* amorphous InGaZnO4 generated with a cooling rate of 3 K/ps, In atom (bonded to 6 O; 3.89 Å from the defect) at interstitial H (charge -1; as H on metal; nearest metals Zn at 1.5 Å, Ga at 2.5 Å, Ga at 2.7 Å, In at 2.9 Å and Ga at 3.0 Å): r2SCAN meta-GGA (remark: not checked against measurements; a learned potential made the glass; usually not the lowest form at this charge; includes a lasting rearrangement of the glass; without the cell's charged background, about 0.2 eV higher per unit of positive charge; with the core hole its sign may differ) In 1s binding energy shift in the initial-state approximation, relative to the In mean in the pristine film 0.01 eV, In 1s binding energy shift in the initial-state approximation, relative to the same atom without the defect 0.13 eV